Simulation summary

## Ti$_{9}$Si$_{5}$Te$_{2}$ [P2$_{1}$/c, no. 14]
r2SCAN results
energy of formation: -0.79 eV/atom

## Sn$_{3}$Nb$_{4}$O$_{16}$ (tin niobium oxide) [C2/m, no. 12]
HSE06 results
calculated least direct gap: 4.64 eV
density: 5.77 g/cm³
energy above competing phases: 64 meV/atom

## Gd$_{2}$MgSiO$_{6}$ [P2$_{1}$/c, no. 14]
r2SCAN results
energy of formation: -3.40 eV/atom

## Sc$_{7}$W$_{3}$O$_{20}$ (scandium tungsten oxide) [P2$_{1}$2$_{1}$2, no. 18]
r²SCAN+U results
energy of formation: -3.18 eV/atom

## NbMoInB$_{2}$ (niobium molybdenum indium boride) [Cmcm, no. 63]
r²SCAN+rVV10 results
net moment: 0.00 μB/atom

## hexagonal zinc metatitanate
r²SCAN+U+rVV10 results
energy of formation: -2.67 eV/atom
experiment: formation enthalpy -309.1 kcal/mol, or -2.681 eV/atom (298 K)

## BaTiF6 [R-3]
r2SCAN results
net moment: 0.00 μB/atom

## ordered Cd$_{0.0625}$Zn$_{0.9375}$ [P$\bar{6}$m2, no. 187]
r2SCAN results
net moment: 0.00 μB/atom

## KAuTe (potassium gold telluride) [P6$_{3}$/mmc, no. 194]
r²SCAN+rVV10 results
energy of formation: -0.73 eV/atom

## CaBe$_{2}$Te$_{2}$ (calcium beryllium telluride) [R$\bar{3}$m, no. 166]
r²SCAN+rVV10 results
energy of formation: -0.50 eV/atom

## Hf$_{2}$TiO$_{6}$ (hafnium titanium oxide) [P2$_{1}$/c, no. 14], (13$\bar{1}$) surface plane
r2SCAN results
surface energy: 1.27 J/m2

## LiBe$_{2}$BO$_{4}$ (110) [Pmn2$_{1}$, no. 31]
r2SCAN results
surface energy: 1.17 J/m2

## BaScS$_{2}$ (barium scandium sulfide) [R$\bar{3}$m, no. 166], (10$\bar{1}$7) surface plane
r2SCAN results
work function: 1.96 eV

## Ho4Se [Pbcm]
r2SCAN results
volume: 28.5 Å³/atom

## Hf$_{2}$RuPdAs$_{2}$ (hafnium ruthenium palladium arsenide) [I$\bar{4}$2d, no. 122], (102) surface plane
r2SCAN results
surface energy: 1.76 J/m2

## CoCuBe2 [P4/mmm], (221) surface
r2SCAN results
surface energy: 2.55 J/m2